Crystal  Symmetry  System  Functional  Remark  Result
V$_{4}$CoZn  P4/mmm  -  r2SCAN  -  lowest ω$_{opt}$(Γ) (< 0 if imaginary) 80.41 1/cm
SnGeS$_{4}$  I-4  ε$_{biax}$ = +1.5% in the (100) plane  HSE06  -  lowest ω$_{opt}$(Γ) (< 0 if imaginary) 79.76 1/cm
monoclinic tungstia  P2$_{1}$/c  uniaxial strain ∥ [100]: -3%  r2SCAN  -  lowest ω$_{opt}$(Γ) (< 0 if imaginary) 38.19 1/cm
Ti$_{2}$TaMo$_{2}$  R-3m  -  EAM (force field)  -  lowest ω$_{opt}$(Γ) (< 0 if imaginary) 128.8 1/cm
hydrogen  P6$_{3}$/mmc  4 GPa  sX-LDA  -  lowest ω$_{opt}$(Γ) (< 0 if imaginary) -286.2 1/cm
Ti$_{3}$C$_{2}$N  I4/mmm  -  HSE06  -  lowest ω$_{opt}$(Γ) (< 0 if imaginary) 267.8 1/cm
CsKAl$_{2}$Pb$_{2}$  P4mm  in the unit cell of CsKIn$_{2}$Pb$_{2}$  HSE06  -  lowest ω$_{opt}$(Γ) (< 0 if imaginary) 33.71 1/cm
Fe2Co3Pd  P4mm  on the lattice of Fe2Co3Ni  PBEsol  -  lowest ω$_{opt}$(Γ) (< 0 if imaginary) 97.15 1/cm
Ag$_{2}$ZnSiO$_{4}$  Pc  +3% biaxial strain parallel to (001), zero out-of-plane strain  HSE06  -  lowest ω$_{opt}$(Γ) (< 0 if imaginary) 39.62 1/cm
PdIn  P6/mmm  -  PET-OMat-S (machine-learned potential)  -  lowest ω$_{opt}$(Γ) (< 0 if imaginary) 51.96 1/cm
InGaPSb  P21/m  on the lattice of InAlPSb  PBEsol  -  lowest ω$_{opt}$(Γ) (< 0 if imaginary) 17.86 1/cm
Ge2Si  Fm-3m  -  HSE06  doubtful: it relaxed to a cell whose proportions differ from the given one's by over 8%  lowest ω$_{opt}$(Γ) (< 0 if imaginary) 126.8 1/cm
CsCl-type rhodium aluminide  -  uniaxial strain ∥ [110]: -2%  PBEsol  -  lowest ω$_{opt}$(Γ) (< 0 if imaginary) 275.8 1/cm
Cs$_{2}$Cu$_{2}$SSe  Amm2  -  PBEsol  -  lowest ω$_{opt}$(Γ) (< 0 if imaginary) 26.30 1/cm; direction-averaged optical dielectric constant 4.485; n$_{∞}$ (orientational average) 2.118
Ga$_{2}$Al$_{2}$P$_{3}$Sb  C2  6 GPa  BEEF-vdW  -  lowest ω$_{opt}$(Γ) (< 0 if imaginary) 81.14 1/cm
InGa4P3As2  R3m  +1.5% uniaxial strain along [11-20], other dimensions held  SevenNet-0+D3(BJ) (machine-learned potential)  -  lowest ω$_{opt}$(Γ) (< 0 if imaginary) 39.11 1/cm
dimanganese phosphide  P4/nmm  -  PBEsol  not the ground state  lowest ω$_{opt}$(Γ) (< 0 if imaginary) 153.5 1/cm
calcium zirconium trioxide  R3c  -  rigid-ion Morse (force field)  -  lowest ω$_{opt}$(Γ) (< 0 if imaginary) 158.1 1/cm
Ca$_{3}$In$_{2}$O$_{6}$  I4/mmm  -  HSE06  -  lowest ω$_{opt}$(Γ) (< 0 if imaginary) -155.8 1/cm
GaHBr  C2/m  -  PBEsol  -  lowest ω$_{opt}$(Γ) (< 0 if imaginary) -111.8 1/cm; direction-averaged optical dielectric constant 4.873; n$_{∞}$ (orientational average) 2.208
NaY$_{2}$AgSe$_{4}$  P2/m  1 GPa  r2SCAN  -  lowest ω$_{opt}$(Γ) (< 0 if imaginary) 32.20 1/cm; direction-averaged optical dielectric constant 6.569; n$_{∞}$ (orientational average) 2.563
Zr$_{3}$Co$_{4}$Zn  R-3m  -  PBEsol  -  lowest ω$_{opt}$(Γ) (< 0 if imaginary) 95.86 1/cm
alpha-diarsenic tritelluride  C2/m  -  rVV10  -  lowest ω$_{opt}$(Γ) (< 0 if imaginary) 38.26 1/cm
W$_{2}$GeSi$_{3}$  C2  -  MACE-MPA-0 (machine-learned potential)  -  lowest ω$_{opt}$(Γ) (< 0 if imaginary) 111.8 1/cm